Simulation summary

[DFT (r2SCAN)] Cu₂GaAlS₄ (I4̄): NLO coefficient d_powder = 2.89 pm/V, largest nonlinear optical coefficient d with fundamental and second harmonic polarised in the same direction = 3.94 pm/V, Miller coefficient = 0.016 pm/V
[DFT (r2SCAN)] YScIn₂O₆ (R3): NLO coefficient d_powder = 1.17 pm/V, largest nonlinear optical coefficient d with fundamental and second harmonic polarised in the same direction = 1.78 pm/V, Miller coefficient = 0.035 pm/V
[DFT (r2SCAN)] AgZn2GaS4 (I-42m): NLO coefficient d_powder = 10.6 pm/V, largest nonlinear optical coefficient d with fundamental and second harmonic polarised in the same direction = 14.4 pm/V, Miller coefficient = 0.093 pm/V
[DFT (r2SCAN)] Ga₃Al₂P₃S₃ (Pmm2): NLO coefficient d_powder = 16.4 pm/V, largest nonlinear optical coefficient d with fundamental and second harmonic polarised in the same direction = 24.4 pm/V, Miller coefficient = 0.096 pm/V
[DFT (r2SCAN)] Y2MoSiO8 (I-4): NLO coefficient d_powder = 4.07 pm/V, largest nonlinear optical coefficient d with fundamental and second harmonic polarised in the same direction = 5.56 pm/V, Miller coefficient = 0.113 pm/V
[DFT (r2SCAN)] MgZn₂WN₄ (I4̄2m): NLO coefficient d_powder = 13.2 pm/V, largest nonlinear optical coefficient d with fundamental and second harmonic polarised in the same direction = 18.0 pm/V, Miller coefficient = 0.115 pm/V
[DFT (r2SCAN)] Ca₂CdAs₂ (Cmc2₁): NLO coefficient d_powder = 13.7 pm/V, largest nonlinear optical coefficient d with fundamental and second harmonic polarised in the same direction = 23.8 pm/V, Miller coefficient = 0.025 pm/V
[DFT (r2SCAN)] CdZn4Se4S (Imm2): NLO coefficient d_powder = 18.5 pm/V, largest nonlinear optical coefficient d with fundamental and second harmonic polarised in the same direction = 25.5 pm/V, Miller coefficient = 0.129 pm/V
[DFT (r2SCAN)] Cs₄Au₆S₅ (P31m): NLO coefficient d_powder = 3.45 pm/V, largest nonlinear optical coefficient d with fundamental and second harmonic polarised in the same direction = 8.01 pm/V, Miller coefficient = 0.088 pm/V
[DFT (r2SCAN)] ZnAl₂Se₄ (I4̄): NLO coefficient d_powder = 12.4 pm/V, largest nonlinear optical coefficient d with fundamental and second harmonic polarised in the same direction = 17.0 pm/V, Miller coefficient = 0.125 pm/V
[DFT (r2SCAN)] BaAu2SnSe4 (I222): NLO coefficient d_powder = 20.1 pm/V, largest nonlinear optical coefficient d with fundamental and second harmonic polarised in the same direction = 27.5 pm/V, Miller coefficient = 0.075 pm/V
[DFT (r2SCAN)] Sc₂P₃N₇ (P4̄2₁m): NLO coefficient d_powder = 0.76 pm/V, largest nonlinear optical coefficient d with fundamental and second harmonic polarised in the same direction = 1.03 pm/V, Miller coefficient = 0.008 pm/V
[DFT (r2SCAN)] RbBe₂B₂O₄(BO₃) (Pmn2₁): NLO coefficient d_powder = 0.29 pm/V, largest nonlinear optical coefficient d with fundamental and second harmonic polarised in the same direction = 0.61 pm/V, Miller coefficient = 0.102 pm/V
[DFT (r2SCAN)] RbCd(NO₂)₃ (R3): NLO coefficient d_powder = 4.57 pm/V, largest nonlinear optical coefficient d with fundamental and second harmonic polarised in the same direction = 7.29 pm/V, Miller coefficient = 0.834 pm/V
[DFT (r2SCAN)] Ta₂Ir₂GaSb (I4̄2d): NLO coefficient d_powder = 56.0 pm/V, largest nonlinear optical coefficient d with fundamental and second harmonic polarised in the same direction = 76.6 pm/V, Miller coefficient = 0.014 pm/V
[DFT (r2SCAN)] Ca₄SbAsO (I4mm): NLO coefficient d_powder = 2.67 pm/V, largest nonlinear optical coefficient d with fundamental and second harmonic polarised in the same direction = 4.19 pm/V, Miller coefficient = 0.011 pm/V
[DFT (r2SCAN)] Na3MoO3N (Pmn21): NLO coefficient d_powder = 3.10 pm/V, largest nonlinear optical coefficient d with fundamental and second harmonic polarised in the same direction = 5.28 pm/V, Miller coefficient = 0.595 pm/V
[DFT (r2SCAN)] CdSiAsP (I2₁2₁2₁): NLO coefficient d_powder = 82.2 pm/V, largest nonlinear optical coefficient d with fundamental and second harmonic polarised in the same direction = 112 pm/V, Miller coefficient = 0.098 pm/V
[DFT (r2SCAN)] Ca₄Mg₃H₁₄ (P6̄2m): NLO coefficient d_powder = 0.46 pm/V, largest nonlinear optical coefficient d with fundamental and second harmonic polarised in the same direction = 0.67 pm/V, Miller coefficient = 0.017 pm/V
[DFT (r2SCAN)] Ta2O5 (Cm): NLO coefficient d_powder = 1.80 pm/V, largest nonlinear optical coefficient d with fundamental and second harmonic polarised in the same direction = 2.75 pm/V, Miller coefficient = 0.032 pm/V
[DFT (r2SCAN)] CdGa₄As₄Se (R3m): NLO coefficient d_powder = 106 pm/V, largest nonlinear optical coefficient d with fundamental and second harmonic polarised in the same direction = 148 pm/V, Miller coefficient = 0.110 pm/V
[DFT (r2SCAN)] ZnGaAlTe₄ (I4̄): NLO coefficient d_powder = 60.8 pm/V, largest nonlinear optical coefficient d with fundamental and second harmonic polarised in the same direction = 83.1 pm/V, Miller coefficient = 0.158 pm/V
[DFT (r2SCAN)] Ca₈N₄Se (F4̄3m): NLO coefficient d_powder = 32.4 pm/V, largest nonlinear optical coefficient d with fundamental and second harmonic polarised in the same direction = 44.2 pm/V, n = 2.802, Miller coefficient = 0.101 pm/V
[DFT (r2SCAN)] Ba3Sc2TeO9 (P63mc): NLO coefficient d_powder = 0.67 pm/V, largest nonlinear optical coefficient d with fundamental and second harmonic polarised in the same direction = 0.80 pm/V, Miller coefficient = 0.026 pm/V
[DFT (r2SCAN)] AgSiP (R3m): NLO coefficient d_powder = 16.2 pm/V, largest nonlinear optical coefficient d with fundamental and second harmonic polarised in the same direction = 28.1 pm/V, Miller coefficient = 0.013 pm/V
[DFT (r2SCAN)] Sr₃Al₃Ge₂SbO₁₄ (P321): NLO coefficient d_powder = 0.79 pm/V, largest nonlinear optical coefficient d with fundamental and second harmonic polarised in the same direction = 1.14 pm/V, Miller coefficient = 0.091 pm/V
[DFT (r2SCAN)] Zn8TeSe7 (F-43m): NLO coefficient d_powder = 22.3 pm/V, largest nonlinear optical coefficient d with fundamental and second harmonic polarised in the same direction = 30.4 pm/V, n = 2.574, Miller coefficient = 0.125 pm/V
[DFT (r2SCAN)] ZnInGaSeS3 (P1): NLO coefficient d_powder = 17.7 pm/V, largest nonlinear optical coefficient d with fundamental and second harmonic polarised in the same direction = 25.9 pm/V, Miller coefficient = 0.167 pm/V
[DFT (r2SCAN)] BaZnTe2O7 (Ama2): NLO coefficient d_powder = 2.88 pm/V, largest nonlinear optical coefficient d with fundamental and second harmonic polarised in the same direction = 6.88 pm/V, Miller coefficient = 0.109 pm/V
[DFT (r2SCAN)] Ta₃SBr₇ (Cm): NLO coefficient d_powder = 28.6 pm/V, largest nonlinear optical coefficient d with fundamental and second harmonic polarised in the same direction = 66.8 pm/V, Miller coefficient = 0.234 pm/V
[DFT (r2SCAN)] Zr₂NiRuBi₂ (I4̄2d): NLO coefficient d_powder = 140 pm/V, largest nonlinear optical coefficient d with fundamental and second harmonic polarised in the same direction = 191 pm/V, Miller coefficient = 0.022 pm/V
[DFT (r2SCAN)] AgCd₂AlS₄ (I4̄2m): NLO coefficient d_powder = 7.33 pm/V, largest nonlinear optical coefficient d with fundamental and second harmonic polarised in the same direction = 10.0 pm/V, Miller coefficient = 0.089 pm/V